Simulation summary

| formula | space group | method | result |
|---|---|---|---|
| LaCuTeS | #14 | DFT (r2SCAN) | Wigner coherence term as a fraction of the total lattice thermal conductivity at 300 K (r2SCAN, Boltzmann transport) 8 %; r2SCAN anisotropy ratio (max/min) of the lattice thermal conductivity κL at 300 K 1.6; lattice thermal conductivity along the least conductive direction at 300 K (r2SCAN) 1.38 W/(m·K); mean phonon Γ/ω (r2SCAN, 300 K) 2.3 %; lattice thermal conductivity along the most conductive direction at 300 K (BTE, r2SCAN) 2.24 W/(m·K); phonon mean free path at which the normalized cumulative κL reaches 0.5 (BTE with r2SCAN, T = 300 K) 27.8 nm |
| skutterudite cobalt triarsenide | - | DFT (r2SCAN) | Wigner coherence term as a fraction of the total lattice thermal conductivity at 300 K (r2SCAN, Boltzmann transport) 1 %; ratio of maximum to minimum directional lattice thermal conductivity at 300 K from the Boltzmann transport equation with the r2SCAN functional 1.00; lattice thermal conductivity along the least conductive direction at 300 K (BTE, r2SCAN) 23.49 W/(m·K); average frequency-normalised phonon linewidth at 300 K (Boltzmann transport, r2SCAN) 0.2 %; lattice thermal conductivity along the most conductive direction at 300 K (BTE, r2SCAN) 23.49 W/(m·K); phonon mean free path at which the normalized cumulative κL reaches 0.5 (BTE with r2SCAN, T = 300 K) 168.0 nm |
| Cu4TiS4 | I-42m | Boltzmann equation in r²SCAN | Wigner coherence term as a fraction of the total lattice thermal conductivity at 300 K (r2SCAN, Boltzmann transport) 4 %; average κL (r2SCAN, 300 K) 3.7 W/(m·K); ratio of maximum to minimum directional lattice thermal conductivity at 300 K from the Boltzmann transport equation with the r2SCAN functional 1.32; lattice thermal conductivity along the least conductive direction at 300 K (BTE, r2SCAN) 3.02 W/(m·K); average frequency-normalised phonon linewidth at 300 K (Boltzmann transport, r2SCAN) 3.2 % |
| B-tantalum pentoxide | #15 | DFT (r2SCAN) | Wigner coherence term as a fraction of the total lattice thermal conductivity at 300 K (r2SCAN, Boltzmann transport) 5 %; four-phonon contribution to the total scattering rate of heat-carrying phonons at 300 K (BTE, r2SCAN) 5 % |
| layered perovskite Rb2MgF4 | - | DFT (r2SCAN) | Wigner coherence term as a fraction of the total lattice thermal conductivity at 300 K (r2SCAN, Boltzmann transport) 7 %; ratio of maximum to minimum directional lattice thermal conductivity at 300 K from the Boltzmann transport equation with the r2SCAN functional 1.80; lattice thermal conductivity along the least conductive direction at 300 K (BTE, r2SCAN) 2.25 W/(m·K); average frequency-normalised phonon linewidth at 300 K (Boltzmann transport, r2SCAN) 3.3 %; lattice thermal conductivity along the most conductive direction at 300 K (BTE, r2SCAN) 4.04 W/(m·K); phonon mean free path at which the normalized cumulative κL reaches 0.5 (BTE with r2SCAN, T = 300 K) 20.7 nm |